According to DFT (PBEsol), a single Co adatom on Mo(110) with Bi in a quarter of its top layer (remark: not checked against measurements; the adatom is metastable, as it's lower once it enters or rearranges the surface; functionals disagree on its spin; the added element's arrangement is assumed) has a lowest hopping diffusion barrier of 1.190 eV.